DFT results

Ca on Ga's site next to Mg on Ga's site in wurtzite GaN (P63mc) (charge 0, spin 1, about C1 symmetry, nucleus: Ga with 4 N at 1.92 to 1.96 Å, 4.02 Å from the atom with the most spin) was studied in PBEsol on HSE06 geometries, where its nuclear quadrupole coupling constant (NQCC) of gallium-69 equals 12.4 MHz and its Voronoi spin population of the atom equals -0.001 electrons.